{"compound": "Zr3C2Te", "space_group": "P63/mmc", "method": "r2SCAN", "Wulff area fraction of the main facet family [%]": 44, "elongation of the crystal's equilibrium form": 1, "Wadell sphericity of the Wulff polyhedron": 0.87, "nanoparticle formation energy (size 5 nm) [eV per atom]": -0.838}
{"compound": "triclinic Ta8Ti3AlLa8CsO40", "space_group": "P-1, no. 2", "method": "r2SCAN", "Wulff area fraction of the main facet family [%]": 82, "ECS flatness": 8.61, "elongation of the crystal's equilibrium form": 1.05, "Wadell sphericity of the Wulff polyhedron": 0.47}
{"compound": "hexagonal Hf2Sc2Y2RbB10O2", "space_group": "P-6m2, no. 187", "method": "r2SCAN", "Wulff area fraction of the main facet family [%]": 81, "elongation of the crystal's equilibrium form": 1}
{"compound": "monoclinic AlIn2RbCs2Se6", "space_group": "C2, no. 5", "method": "r²SCAN+rVV10", "Wulff area fraction of the main facet family [%]": 64}
{"compound": "orthorhombic In8Mg", "space_group": "Immm, no. 71", "method": "r²SCAN+rVV10", "remark": "46% if the elements aren't told apart", "Wulff area fraction of the main facet family [%]": 29}
{"compound": "trigonal Nb4Li3KO8", "space_group": "P-3m1, no. 164", "method": "r2SCAN", "Wulff area fraction of the main facet family [%]": 64, "elongation of the crystal's equilibrium form": 1, "nanoparticle formation energy (size 5 nm) [eV per atom]": -2.433}
{"compound": "orthorhombic CoFe2Ba", "space_group": "Cmcm, no. 63", "method": "r2SCAN", "remark": "52% if the elements aren't told apart", "Wulff area fraction of the main facet family [%]": 37}
{"compound": "orthorhombic Hf2LuCsO6", "space_group": "Pmm2, no. 25", "method": "r2SCAN", "Wulff area fraction of the main facet family [%]": 84}
{"compound": "rhombohedral thallium metaborate (TlBO2)", "space_group": "R-3c, no. 167", "method": "r2SCAN", "Wulff area fraction of the main facet family [%]": 86, "ECS flatness": 2.3, "elongation of the crystal's equilibrium form": 1, "nanoparticle formation energy (size 5 nm) [eV per atom]": -1.910}
{"compound": "tetragonal potassium disilicate (K2Si2O5)", "space_group": "I4/m, no. 87", "method": "r2SCAN", "Wulff area fraction of the main facet family [%]": 80, "ECS flatness": 1}
{"compound": "orthorhombic UNaCsS3", "space_group": "Cmcm, no. 63", "method": "r²SCAN+rVV10", "Wulff area fraction of the main facet family [%]": 40, "ECS flatness": 2.03}
{"compound": "trigonal CrGaMn2S4", "space_group": "P-3m1, no. 164", "method": "r2SCAN", "Wulff area fraction of the main facet family [%]": 90, "elongation of the crystal's equilibrium form": 1}
{"compound": "ZrTa2C3", "space_group": "Immm", "method": "r²SCAN+rVV10", "remark": "100% if the elements aren't told apart", "Wulff area fraction of the main facet family [%]": 66}
{"compound": "rhombohedral Zr2Hf2Y3CsN8", "space_group": "R-3m, no. 166", "system": "face: (1 0 13)", "method": "r²SCAN+rVV10", "Wulff area fraction of the main facet family [%]": 68, "elongation of the crystal's equilibrium form": 1, "Wadell sphericity of the Wulff polyhedron": 0.61, "nanoparticle formation energy (size 5 nm) [eV per atom]": -1.745, "area fraction of {1 0 13} facets in the Wulff shape [%]": 32}
{"compound": "Nd4Bi3Te", "space_group": "I4/mmm", "method": "r²SCAN+rVV10", "remark": "100% if the elements aren't told apart", "Wulff area fraction of the main facet family [%]": 67}
{"compound": "tetragonal NbSc2Ba5O9Br2", "space_group": "P4mm, no. 99", "method": "r2SCAN", "Wulff area fraction of the main facet family [%]": 86, "ECS flatness": 10.70, "elongation of the crystal's equilibrium form": 1}
{"compound": "monoclinic Ta2AlInLa2O10", "space_group": "C2/c, no. 15", "method": "r2SCAN", "Wulff area fraction of the main facet family [%]": 90, "ECS flatness": 16.37, "elongation of the crystal's equilibrium form": 1.07}
{"compound": "cubic strontium selenate (SrSeO4)", "space_group": "Ia-3d, no. 230", "method": "PBEsol", "Wulff area fraction of the main facet family [%]": 74, "ECS flatness": 1, "elongation of the crystal's equilibrium form": 1, "Wadell sphericity of the Wulff polyhedron": 0.94}
{"compound": "TaW7", "space_group": "P4/mmm", "method": "r2SCAN", "remark": "51% if the elements aren't told apart", "Wulff area fraction of the main facet family [%]": 34}